Computed values

r2SCAN on HSE06 geometries run on β-Ga2O3, Ga_{i}-N_{O} pair, charge +1, spin 1/2, on the O site with 3 Ga at a mean 1.87 Å, about Cs symmetry, nucleus: O with 4 Ga at 1.95 to 2.06 Å, 1.95 Å from the atom with the most spin, mean of 2 alike (remark: this charge is never the stable one; in a test radical the isotropic part was over 25% off the all-electron value) finished: isotropic ¹⁷O hyperfine constant A_iso = -77.8 MHz, ¹⁷O dipolar hyperfine coupling T (A∥ = a_iso + 2T) = -10.7 MHz
DFT-HSE06 run on MgO, Li_{Mg} center, charge +1, spin 1, about Cs symmetry, nucleus: O with 6 Mg at 2.08 to 2.14 Å, 2.95 Å from the atom with the most spin, mean of 2 alike (remark: HSE06, which gave the structure, may spread the hole too far) finished: isotropic ¹⁷O hyperfine constant A_iso = -1.30 MHz, ¹⁷O dipolar hyperfine coupling T (A∥ = a_iso + 2T) = -3.63 MHz, ¹⁷O CQ = -1.01 MHz, asymmetry parameter η = 0.32, Voronoi spin population of the atom = 0.042 electrons, integrated s spin density inside the atomic PAW sphere = 0.001 electrons
DD-PBE0 on HSE06 geometries run on ordered Hf0.5Zr0.5O2 (space group Pc, monoclinic), La_{Zr}-Ga_{Hf} pair, polar orthorhombic phase, Hf and Zr in alternate (001) planes, charge -1, spin 1/2, about C1 symmetry, nucleus: O with 2 Zr at 2.05 to 2.16 Å and 1 Hf at 2.13 Å, 2.68 Å from the atom with the most spin (remark: this charge is never the stable one) finished: isotropic ¹⁷O hyperfine constant A_iso = -2.22 MHz, ¹⁷O dipolar hyperfine coupling T (A∥ = a_iso + 2T) = -3.16 MHz, ¹⁷O CQ = 1.60 MHz, Voronoi spin population of the atom = 0.017 electrons
r2SCAN on HSE06 geometries run on HfO2 (space group Pca21), Ta on Hf's site, charge -2, spin 1/2, about C1 symmetry, nucleus: O with 3 Hf at 2.05 to 2.49 Å and 1 Ta at 2.10 Å, 2.1 Å from the atom with the most spin (remark: this charge is never the stable one; the electron may be partly the host's own; in a test radical the isotropic part was over 25% off the all-electron value) finished: isotropic ¹⁷O hyperfine constant A_iso = -4.42 MHz, ¹⁷O dipolar hyperfine coupling T (A∥ = a_iso + 2T) = -4.64 MHz
PBEsol on HSE06 geometries run on cubic O3Y2, O_{i}-O_{i} pair, charge +1, spin 1/2, about C1 symmetry, nucleus: O with 1 O at 1.32 Å and 2 Y at 2.30 to 2.32 Å, part of the defect and with the most spin finished: isotropic ¹⁷O hyperfine constant A_iso = -21.1 MHz, ¹⁷O dipolar hyperfine coupling T (A∥ = a_iso + 2T) = -77.0 MHz, ¹⁷O CQ = 13.0 MHz, Voronoi spin population of the atom = 0.446 electrons
r2SCAN on HSE06 geometries run on monoclinic O2Zr (space group P21/c, monoclinic), Ga_{Zr}-Al_{Zr} pair, charge -1, spin 1/2, about C1 symmetry, nucleus: O with 1 Al at 1.94 Å and 1 Zr at 2.23 Å, with the most spin (remark: this charge is never the stable one; in a test radical the isotropic part was over 25% off the all-electron value) finished: isotropic ¹⁷O hyperfine constant A_iso = -93.3 MHz, ¹⁷O dipolar hyperfine coupling T (A∥ = a_iso + 2T) = -115 MHz
DFT-HSE06 run on quartz-type GeO2, Y_{Ge}-F_{O} pair, charge +1, spin 1/2, about C1 symmetry, nucleus: O with 1 Ge at 1.80 Å and 1 Y at 2.63 Å, with the most spin finished: isotropic ¹⁷O hyperfine constant A_iso = -44.0 MHz, ¹⁷O dipolar hyperfine coupling T (A∥ = a_iso + 2T) = -136 MHz, ¹⁷O CQ = -14.4 MHz, asymmetry parameter η = 0.83, Voronoi spin population of the atom = 0.941 electrons, integrated s spin density inside the atomic PAW sphere = 0.012 electrons
DFT-HSE06 run on α-quartz O2Si (space group P3221, trigonal), Hf_{Si}-As_{Si} pair, charge 0, spin 1/2, about C1 symmetry, nucleus: O with 2 Si at 1.62 to 1.63 Å, 4.23 Å from the atom with the most spin (remark: this charge is never the stable one) finished: isotropic ¹⁷O hyperfine constant A_iso = -3.77 MHz, ¹⁷O dipolar hyperfine coupling T (A∥ = a_iso + 2T) = -2.69 MHz, ¹⁷O CQ = -5.13 MHz, asymmetry parameter η = 0.30, Voronoi spin population of the atom = 0.014 electrons, integrated s spin density inside the atomic PAW sphere = 0.001 electrons